Simulation summary

optB88-vdW//rev-vdW-DF2 predicts that Mo(CH2CHCHCH2)3* on CH2CHCHCH2-precovered Mo(110), 1.7 CH2CHCHCH2 nm⁻² (slab area 1.75 × 10⁻¹⁴ cm² per cell) (remark: the same calculation in rev-vdW-DF2 missed its lab check on clean surfaces) has an adsorbate binding energy (negative = attractive) of -3.58 eV. optB88-vdW//rev-vdW-DF2 predicts that H2O adsorbed on the Rh(211) surface with 1.7 preadsorbed acetylacetonate ligands per nm² (1.78 nm² cell, acac: acetylacetonate) (remark: the same calculation in rev-vdW-DF2 missed its lab check on clean surfaces) has an adsorbate binding energy (negative = attractive) of -0.89 eV. r2SCAN gives a Zn atom (bonded to 4 O; 3.92 Å from the defect) at an O vacancy with one H 2.5 Å away (charge -1; as H on metal; the missing O was bonded to 2 In and 1 Ga; the metals nearest to the vacant site are In at 1.4 Å, Ga at 1.6 Å, In at 2.2 Å, In at 3.2 Å and In at 3.5 Å) in amorphous 10:1:1 indium-gallium-zinc oxide (remark: such values missed their lab check; a learned potential made the glass; metals trap two of the electrons, and in HSE06 such forms are almost never as stable as charge +1) a ⁶⁷Zn quadrupole coupling constant (C_Q) of 16.5 MHz and an asymmetry parameter of the nuclear quadrupole interaction of 0.29. HSE06 on r2SCAN geometries predicts that a Zn atom (bonded to 4 O at 1.89 to 2.00 Å) in gallium zinc oxide (amorphous, 1 Ga per 1 Zn) (sample 8, generated by quenching, no defect introduced) (remark: such values missed their lab check; a learned potential made the glass) has a ⁶⁷Zn quadrupole coupling constant (C_Q) of -18.5 MHz. PBEsol on r2SCAN geometries gives vacancy-mediated Rh diffusion in Mo3Si [#223] (occupying the Mo lattice site, associated with a missing Mo atom) (remark: not checked against measurements) a solute–vacancy binding energy (positive = attractive) of 0.78 eV. r2SCAN predicts that a defect pair of a substitutional Cl impurity at the S site and a substitutional C impurity at the S site in 2H-MoS2 (2H polytype, at the measured lattice, charge +1, atom: C with 3 Mo at 2.01 Å, part of the defect) has a QTAIM atomic charge of C in the ground state of -0.90 e. PBEsol ΔSCF on r2SCAN geometries predicts that a substitutional Ag impurity at the Ge site in rutile GeO2 [#136] (charge +1, atom: Ge with 6 O at 1.86 to 1.90 Å, 3.5 Å from the defect) (remark: such values missed their lab check; less sure, as charge may have moved towards the hole) has a Ge 2p core-electron binding energy shift (ΔCEBE) relative to the pristine lattice of 0.21 eV. PBEsol on HSE06 geometries predicts that a defect pair of a substitutional Y impurity at the Hf site and a substitutional Y impurity at the Hf site in polar orthorhombic HfO2 [#29] (charge -1, spin 1/2, about C1 symmetry, nucleus: Hf with 7 O at 2.05 to 2.21 Å, 2.15 Å from the atom with the most spin) (remark: this charge is never the stable one; the electron may be partly the host's own; the isotropic part lacks core polarization) has a ¹⁷⁷Hf isotropic hyperfine parameter a_iso of -15.2 MHz and a dipolar ¹⁷⁷Hf hyperfine coupling constant T (A∥ = a_iso + 2T) of 0.43 MHz. HSE06 gives tetragonal (P42/nmc) HfO2 with Y on 3.12% of the cation sites and H on 1.56% of the anion sites (stress-free, one quasi-random Hf31YO63H cell) (remark: the same calculation in r2SCAN+rVV10 missed its lab check; the tetragonal cell is distorted, and is tetragonal only on average; functionals disagree widely) a mean static dielectric constant at fixed strain of 35.4, a minimum principal value of the static relative permittivity tensor at fixed strain of 18.0, an intermediate principal value of the clamped static dielectric tensor of 35.1 and a largest principal low-frequency dielectric constant, clamped (fixed strain) of 53.2. RPBE at r2SCAN's lattice gives a defect pair of a Si-on-C antisite and a substitutional S impurity at the C site in 4H-SiC (4H polytype, charge +2, C1 symmetry, local vibrational mode: the highest of 3, in a phonon gap) (remark: its lab check passed, but had no case like this) a ν_harm of 679 cm-1. optB86b-vdW on r2SCAN geometries gives a substitutional Ni impurity at the Al site in AlV2C [#194] (remark: not checked against measurements) a solution energy of Ni relative to bulk Ni and bulk Al of 0.74 eV. PBEsol ΔSCF on r2SCAN+rVV10 geometries gives a Cl atom (bonded to Ta of the surface; one of 3 alike) of reacted PCl3 (split into P (on N and Ta) and 3 × Cl (on Ta)) on adsorbate-free cubic-phase TaN(100) with structural distortion (θ = 0.65 nm⁻²) (remark: not checked against measurements; the thin slab distorts; the surface is metastable, as it has a lower form; the slab is probably too thin, so it may be 0.4 eV off; other products may be lower) a Cl 2p3/2 binding energy shift relative to Cl bonded to P in gas-phase PCl3 (work function of the adsorbate-free surface added) of -4.71 eV. RPBE//rev-vdW-DF2 gives the reaction Ru(cymene)(chd)* → Ru(chd)* + cymene* on Ru(0001) precovered with 5.0 H per nm² (1.59 nm² cell, chd: 1,3-cyclohexadiene, cymene: p-cymene) (remark: the search may have missed a lower arrangement of the layer; the clean surface's value is doubtful; DFT didn't follow the whole path) a TS energy shift, covered minus clean surface, gas-referenced of 0.09 eV. PBEsol + defect scattering theory gives interstitial N next to a vacancy of Ca in CaSi [Cmcm] (remark: not checked against measurements) a Tr(Δρ_0)/(3c) (c → 0) of 62.1 μΩ cm per at.%. harmonic transition-state theory on rev-vdW-DF2 predicts that the reaction CCCC(CF2)O* → CCCC(CF)O* + F* on Al/Cu-terminated η2-CuAl(001) (axes b < c < a) (remark: this method missed its lab check on barriers; the saddle has no imaginary mode on a rigid slab; the saddle is mainly another motion than the bond's breaking) has a log10(k_f/s⁻¹) at 200 °C of 10.0, a log10(k_f/s⁻¹) at 300 °C of 10.4 and a log10(k_f/s⁻¹) at 400 °C of 10.7. HSE06 gives a defect pair of a substitutional Y impurity at the Hf site and a substitutional Sr impurity at the Hf site in ZrHfO4 [#7] (polar orthorhombic phase, Hf and Zr in alternate (001) planes, charge 0, spin 1/2, about C1 symmetry, nucleus: O with 2 Zr at 2.11 to 2.13 Å, 1 O at 2.30 Å and 1 Sr at 2.45 Å, with the most spin) (remark: a lower, rearranged state exists) an atomic p spin population ρ_p (PAW sphere) of 0.573 electrons. r2SCAN ΔSCF on r2SCAN+rVV10 geometries predicts that a surface Zn atom (bonded to 4 O; 1.2 Å below the adsorbate-free surface's top heavy atom; one of 2 alike) beside intact adsorbed ClF3 on hydroxylated wurtzite ZnO(0001), with 5.6 bridging OH per nm² (coverage 0.92 per nm²) (remark: its lab check passed, but had no case like this; the slab has an unscreened polarization field; partly dissociated, with a bond stretched by over 18%; the slab's own field lowers the top's lines by roughly 0.2 eV against the substrate's; its calibration, in a metal, may not carry over; at best metastable, as a reacted form is lower; a bond of the surface opens) has a BE(Zn 2p3/2) relative to E_vac of the surface prior to adsorption (single-line experimental calibration) of 1024.70 eV. LDA gives a perovskite SrTiO3/LaScO3 (001) superlattice (1/1 layers, relaxed at zero stress, Pc, referred to pseudocubic axes, a ≤ b) (remark: not checked against measurements; the cell is polar, so this may be a frozen ferroelectric's response; omits the quantum motion that keeps real SrTiO3 non-polar) an ionic polarization P_ion (nominal charges) of 17.6 μC/cm2. r2SCAN+rVV10 with HSE06 band edges gives a Ru interstitial defect in AlGaSb2 [#115] (alloy with ordered site occupancies) (remark: a lower state may be missing) a lowest stable charge state of 0.00 e. HSE06-D3(BJ)//r2SCAN+rVV10 predicts that the etch step (*Si)2(*SiCl)CCl → the surface without it + CCl2(g) (CCl2 leaving, with its neighbour's Cl; C in place of the reacting Si atom) on Si(100)-2×1 with the dangling bond of every dimer atom saturated by one Cl (simulation box with 1.18 nm² in-plane area) (remark: r2SCAN+rVV10 missed its lab check on barriers; a spin crossing wasn't calculated; for the first to leave a perfect terrace; other bonds change too; the products lie above the transition state; the saddle covers only part of the step) has a ΔE_overall (maximum of later-state minus earlier-state energy, incl. desorption) of 7.45 eV. ωB97M-V//ωB97X-D3(BJ) predicts that the ligand redistribution NbCl5(g) + GeH4(g) → NbHCl4(g) + GeH3Cl(g) (remark: not checked against measurements) has an enthalpy of the singlet transition state relative to the separated reactants at 298 K of 83.4 kJ/mol. HSE06 ΔSCF gives a Si atom (bonded to 3 O at 1.62 to 1.64 Å and 1 Si at 2.46 Å; 1.4 Å from the defect's centre; 3.1 Å into the amorphous SiO2 from the interface) at an O vacancy (charge 0; 1.8 Å into the amorphous SiO2 from the interface) in a stack of Si0.75Ge0.25(001)/SiO2 heterostructure with the Si0.75Ge0.25 epitaxially strained to Si (remark: atoms' shifts narrowly missed their lab check; one small model of the interface; the alloy is an ordered stand-in; the frozen core made Si's shifts 12% too large in test molecules; includes this model's interface dipole) an E_B(Si 2p) − ⟨E_B⟩(Si 2p inside defect-free Si0.75Ge0.25) of 2.88 eV. r2SCAN ΔSCF on r2SCAN+rVV10 geometries gives a Zr atom (in C6H18N3Zr; bonded to 3 N, and to 2 Ge of the surface) of the adsorbed product of the step Zr(NMe2)4 → Zr(NMe2)3* + NMe2* on bare Ge(100) p(2×2) surface with tilted dimers (θ = 0.78 nm⁻²) (remark: not checked against measurements; the product may have lower forms; less sure for a transition metal in a compound) an initial-state part of the Zr 3d5/2 shift (relative to Zr bonded to 4 N in gaseous Zr(NMe2)4) of 2.23 eV. LDA predicts that a bilayer of MoSiGeN4 (N-Si-N-Mo-N-Ge-N from the bottom) on MoSiGeN4 (N-Ge-N-Mo-N-Si-N from the bottom) in AbBcBbA AcCbCcA stacking (stacking sequence read from the bottom up, capital letters denote anions) (remark: not checked against measurements) has an energy relative to the AbBcBbA BaAcAaB stacking of 73.37 meV per unit cell and an interlayer gap Δz between the interfacial atomic planes of 3.637 Å. LAK on r2SCAN geometries gives cerium-doped GeO2 in the rutile (P42/mnm) structure (Ce on 4.17% of Ge sites, 1.5×10²¹ Ce atoms per cm³) (supercell with periodic neutral dopants, lattice constants from r2SCAN for the undoped host, mmm site, no spin-orbit) (remark: not checked against measurements; another form is close in energy, and other methods may prefer it) a no. of free carriers per dopant (host conduction or valence band) of 0.00. r2SCAN gives an O atom (bonded to 2 Ga and 1 Zn at 1.85 to 1.99 Å) in amorphous Ga-Zn oxide (Ga:Zn = 1:2) (defect-free, quenched sample 7) (remark: such values missed their lab check; a learned potential made the glass) a ¹⁷O quadrupole coupling C_Q (eQV_zz/h) of 5.70 MHz and an asymmetry parameter of the nuclear quadrupole interaction of 0.50. HSE06 on r2SCAN geometries predicts that an O atom (bonded to 1 In and 2 Ga; 3.49 Å from the defect) at an O vacancy holding one H (charge -1; as H on metal; the missing O was bonded to 3 Ga; nearest metals Ga at 1.6 Å, In at 2.2 Å, Ga at 2.3 Å, Ga at 2.9 Å and Ga at 3.4 Å) in indium gallium oxide (amorphous, 1 In per 2 Ga) (remark: such values missed their lab check; a learned potential made the glass; metals trap two of the electrons, and in HSE06 such forms are almost never as stable as charge +1) has a ¹⁷O quadrupole coupling C_Q (eQV_zz/h) of 5.46 MHz. HSE06 on r2SCAN geometries predicts that a Ga atom (bonded to 4 O; 3.40 Å from the defect) at interstitial H (charge -1; as H on metal; nearest metals Ga at 1.6 Å, Zn at 1.8 Å, Ga at 2.9 Å, Ga at 3.2 Å and In at 3.4 Å) in amorphous 3:2:1 indium-gallium-zinc oxide (remark: such values missed their lab check; a learned potential made the glass; usually not the lowest form at this charge) has a ⁷¹Ga quadrupolar coupling constant C_Q of 26.2 MHz. ωB97M-V//ωB97X-D3(BJ) gives the gas-phase reaction Al(CH3CH(CH3)O)(CH3)2 + SiCl(OSiH3)3 → Al(CH3CH(CH3)O)(CH3)Cl + Si(CH3)(OSiH3)3 (second reactant: a molecular model of a chloride; surface modeled: silica) (remark: not checked against measurements; another of the model's groups binds in the highest saddle, which may lie too low) an enthalpy of the singlet transition state relative to the separated reactants at 298 K of 38.7 kJ/mol. rev-vdW-DF2 predicts that the band of the Al-O stretch of OH bonded to two Al (3 modes per cell) at the reacting site after the step O-H* + HfCl4 → O-HfCl3* + HCl on hydroxylated α-Al2O3(0001), with 15.3 bridging OH per nm² (1.4 nm² cell) (remark: the product may have lower forms) has a d_avg of the bonds involved in the stretching mode of 1.811 Å. r2SCAN predicts that an In atom (with a share of the trapped electrons; neighbours O at 2.16, 2.19, 2.25 and 2.35 Å; nearest metal Zn at 2.81 Å; 1.76 Å from the defect) at an O vacancy (charge 0; the missing O was bonded to 2 In and 2 Zn; nearest metals Zn at 1.4 Å, In at 1.8 Å, Zn at 1.9 Å, In at 2.5 Å and In at 3.5 Å) in amorphous In-Ga-Zn oxide (In:Ga:Zn = 2:1:3) (remark: not checked against measurements; a learned potential made the glass; with the core hole its sign may differ) has a ΔE_B(In 1s, initial state) with respect to the pristine-film In average of 0.66 eV and a change in the atom's initial-state In 1s binding energy on introducing the defect of 0.13 eV. HSE06 predicts that a defect pair of a H interstitial defect and a substitutional Mg impurity at the Al site in wurtzite AlN [#186] (charge -1, spin 1/2, about Cs symmetry, nucleus: Al with 4 N at 1.87 to 1.90 Å, 4.0 Å from the atom with the most spin) (remark: this charge is never the stable one) has a ²⁷Al quadrupolar coupling constant of 1.96 MHz, a nuclear quadrupole coupling asymmetry η of 0.49, an atomic spin population (Voronoi partitioning) of 0.010 electrons, a site-projected net spin of s character (PAW sphere) of 0.003 electrons, an atomic p spin population ρ_p (PAW sphere) of 0.005 electrons and a d contribution to the site's PAW-sphere spin magnetisation of 0.001 electrons.